In experiments on ErI3 (R-3), the formation enthalpy is -146.5 kcal/mol (298 K).
Task: estimate the r2SCAN+rVV10 result for ErI3 (C2/m).
Answer: formation energy -1.60 eV per atom

Task: estimate the r2SCAN meta-GGA result for Sc4C7 (P21/c).
Answer: resistivity times mean free path along worst axis 695 ×10⁻¹⁶ Ω m²

Task: estimate the r2SCAN+rVV10 shifted to the HSE06 gap result for Tl3CeAc2Se6 (C2/m, no. 12).
Answer: refractive index at long wavelengths 2.42, electronic permittivity 5.87, refractive index at 589 nm 2.54, birefringence at long wavelengths 0.005, birefringence at 589 nm 0.008 and onset of direct absorption at 1 per μm 3.73 eV

Q: What does r2SCAN meta-GGA give for Ba5Ru2O9Cl2 (P63/mmc)?
A: The field gradient Vzz (Ru) is -1.03 ×10²¹ V/m², the field gradient's asymmetry (Ru) is 0.12, the quadrupole coupling size (Ru) is 11.5 MHz, the highest NQR line (Ru) is 3.43 MHz, the field gradient Vzz (Cl) is -0.40 ×10²¹ V/m² and the field gradient's asymmetry (Cl) is 0.02.